compound & space group & system & functional & result \\
\hline
CoMgRhSi & F$\bar{4}$3m & (110) facet, 8.2 Å thin film & r²SCAN & mean distance to the nearest neighbour 2.448 Å; distance between the film's outermost nuclei 7.161 Å; shortest distance between two atoms 2.399 Å \\
AlIr$_{2}$Mg$_{2}$ & Immm & (100) facet, 7.8 Å thin film & r²SCAN & mean distance to the nearest neighbour 2.519 Å; distance between the film's outermost nuclei 5.874 Å; shortest distance between two atoms 2.384 Å \\
Co$_{4}$MoNb & P$\bar{3}$m1 & (10$\bar{1}$0) facet, 12.1 Å thin film & PBEsol & mean distance to the nearest neighbour 2.398 Å; distance between the film's outermost nuclei 10.90 Å; shortest distance between two atoms 2.220 Å \\
CdO & Fm-3m & (001) surface, 7.1 Å film & r²SCAN & mean distance to the nearest neighbour 2.355 Å; distance between the film's outermost nuclei 4.736 Å; shortest distance between two atoms 2.348 Å \\
RhS$_{2}$Te & R$\bar{3}$m & (10$\bar{1}$0) facet, 10.2 Å thin film & r²SCAN & mean distance to the nearest neighbour 2.358 Å; distance between the film's outermost nuclei 9.184 Å; shortest distance between two atoms 2.194 Å \\
MgMnRhPt & - & (110) film, about 9 Å thick, with Li for the outermost Mg & PBEsol & mean distance to the nearest neighbour 2.581 Å; height between the outermost atoms 7.140 Å; distance from a replaced site to the nearest atom of the rest of the film 2.698 Å \\
ScTi2N2 & Immm & (010) surface, 8.2 Å film & r²SCAN & mean distance to the nearest neighbour 2.064 Å; distance between the film's outermost nuclei 6.340 Å; shortest distance between two atoms 1.976 Å \\
BiNa$_{2}$Rb & Fm$\bar{3}$m & (110) facet, 14.1 Å thin film & HSE06 & mean distance to the nearest neighbour 3.357 Å; distance between the film's outermost nuclei 12.21 Å; shortest distance between two atoms 3.220 Å \\
RhRu$_{5}$ & P$\bar{6}$m2 & (11$\bar{2}$0) facet, 6.7 Å thin film & r²SCAN & mean distance to the nearest neighbour 2.545 Å; distance between the film's outermost nuclei 5.221 Å; shortest distance between two atoms 2.487 Å \\
Co2Pt & - & (001) film, about 11 Å thick, with Ni for the outermost Co & PBEsol & mean distance to the nearest neighbour 2.494 Å; height between the outermost atoms 9.005 Å; distance from a replaced site to the nearest atom of the rest of the film 2.451 Å \\
CdIn$_{4}$SSb$_{4}$ & R3m & (11$\bar{2}$0) facet, 4.5 Å thin film & r²SCAN & mean distance to the nearest neighbour 2.686 Å; distance between the film's outermost nuclei 3.131 Å; shortest distance between two atoms 2.455 Å \\
Ga$_{2}$IrLaRu & I$\bar{4}$m2 & (100) facet, 4.4 Å thin film & PBEsol & mean distance to the nearest neighbour 2.539 Å; distance between the film's outermost nuclei 3.166 Å; shortest distance between two atoms 2.526 Å \\
Ni2CuIn & I4/mmm & (100) surface, 3.8 Å film & r²SCAN & mean distance to the nearest neighbour 2.462 Å; distance between the film's outermost nuclei 2.632 Å; shortest distance between two atoms 2.414 Å \\
Ag$_{3}$Mg$_{3}$Zn$_{2}$ & Immm & (100) facet, 8.3 Å thin film & r²SCAN & mean distance to the nearest neighbour 2.684 Å; distance between the film's outermost nuclei 6.962 Å; shortest distance between two atoms 2.596 Å \\
NbRu$_{4}$Y$_{3}$ & P4/mmm & (110) facet, 11.6 Å thin film & r²SCAN & mean distance to the nearest neighbour 2.749 Å; distance between the film's outermost nuclei 9.793 Å; shortest distance between two atoms 2.530 Å \\
Hf$_{2}$Se$_{7}$Te$_{3}$Zr$_{3}$ & Cm & free-standing 2D crystal, 1 monolayer & r²SCAN+D3(BJ) & mean distance to the nearest neighbour 2.714 Å; height between the outermost atoms 3.793 Å; lattice constant a 3.849 Å; lattice constant b 33.24 Å \\
AlAu$_{3}$Pd$_{4}$ & I4/mmm & (100) facet, 6.1 Å thin film & r²SCAN & mean distance to the nearest neighbour 2.658 Å; distance between the film's outermost nuclei 4.494 Å; shortest distance between two atoms 2.576 Å \\
MgNiSi & Pnma & (010) facet, 9.9 Å thin film & r²SCAN & mean distance to the nearest neighbour 2.396 Å; distance between the film's outermost nuclei 8.147 Å; shortest distance between two atoms 2.203 Å \\
At2Br & C2 & sheet, 1 layer & r²SCAN+D3(BJ) & mean distance to the nearest neighbour 2.864 Å; height between the outermost atoms 4.421 Å; lattice constant a 4.624 Å; lattice constant b 12.42 Å \\
Ba$_{3}$LaMg$_{4}$ & P4/mmm & (110) facet, 5.9 Å thin film & r²SCAN & mean distance to the nearest neighbour 3.385 Å; distance between the film's outermost nuclei 4.854 Å; shortest distance between two atoms 3.192 Å \\
Cl$_{6}$NaTl$_{2}$Y & R$\bar{3}$ & (10$\bar{1}$0) facet, 8.7 Å thin film & HSE06 & mean distance to the nearest neighbour 2.680 Å; distance between the film's outermost nuclei 8.991 Å; shortest distance between two atoms 2.484 Å \\
Ni2AlP & P21/c & (010) surface, 10.9 Å film & r²SCAN & mean distance to the nearest neighbour 2.251 Å; distance between the film's outermost nuclei 10.42 Å; shortest distance between two atoms 2.143 Å \\
Mo$_{2}$O$_{3}$ & - & thin (10$\bar{1}$1)-oriented layer, about 10 Å thick, with sulfur in place of the outermost oxygen & PBEsol & mean distance to the nearest neighbour 2.034 Å; height between the outermost atoms 11.09 Å; distance from a replaced site to the nearest atom of the rest of the film 2.340 Å \\
CuGe$_{2}$Hf & P4/nmm & (100) facet, 5.6 Å thin film & r²SCAN & mean distance to the nearest neighbour 2.566 Å; distance between the film's outermost nuclei 3.821 Å; shortest distance between two atoms 2.404 Å \\